Computed values

* Al3In2P2Sb3 (space group Cm): r²SCAN ⟨d⟩ from the P site to its 4 NNs 2.507 Å
* tetragonal intermetallic WNi$_{5}$Al$_{4}$ (space group P4/mmm), ε$_{biax}$ = +1.5% in the (001) plane: PET-MAD-S 1.6 (machine-learned potential) volume per atom 12.0 A^3/atom
* orthorhombic Li$_{3}$La$_{3}$Pd$_{2}$PtSi$_{3}$ (space group Imm2): revTPSS (remark: doubtful: the gap is so narrow that the bands may be inverted) m$_{e}$* 0.30 m_e
* monoclinic mercury technetium fluoride HgTcF$_{6}$ (space group C2/m), shear strain of +2.25% between the [001] and [010] directions: rev-vdW-DF2 E(ε) − E(0) -0.049 meV atom⁻¹, σ$_{shear}$ -0.033 GPa
* rhombohedral NaZnSeH (space group R$\bar{3}$m): HSE unit cell dimension a 3.976 Å, lattice parameter c 32.75 Å, mass per unit volume 3.741 g/cc, ⟨d$_{NN}$⟩ 2.124 Å
* tetragonal Ga$_{4}$P$_{3}$Bi (space group I$\bar{4}$2m): DFT-LDA m$_{e}$* 0.05 m_e
* tetragonal intermetallic Fe$_{7}$Pb (space group I4/mmm): DFT-LDA net spin moment 2.02 μB per atom
* rhombohedral Sb$_{4}$Te$_{3}$ (space group R$\bar{3}$m): GGA-PBEsol volume per atom 30.9 A^3/atom
* double perovskite MgLa$_{2}$GeO$_{6}$, (0001) plane strained biaxially by -3%, remaining dimensions unchanged: HSE calculated lowest direct band-gap energy E$_{dir}$ 6.146 eV, avg. in-plane stress (+ = tension) -14.30 GPa
* trirutile MgTa$_{2}$O$_{6}$, ε$_{biax}$ = -1.5% in the (001) plane: GGA-PBEsol direction-averaged hole mass m$_{h}$ (harmonic mean) 1.841 m_e, E(ε) − E(0) 5.536 meV atom⁻¹, avg. in-plane stress (+ = tension) -5.269 GPa
* monoclinic indium mercury selenide In$_{4}$HgSe$_{3}$ (space group P2/c): GGA-PBEsol volume per atom 25.1 A^3/atom
* tetragonal MgCd$_{4}$STe$_{4}$ (space group I$\bar{4}$m2), fixed MgHg$_{4}$STe$_{4}$ cell: GGA-PBEsol single-crystal elastic constant C33 49.75 GPa, single-crystal elastic constant C44 19.16 GPa, isotropic Poisson ratio (VRH) 0.345, polycrystalline longitudinal sound velocity 3.382 km s⁻¹, transverse sound velocity v$_{t}$ of the polycrystalline aggregate 1.644 km s⁻¹, θ$_{D}$ from elastic constants 172.5 K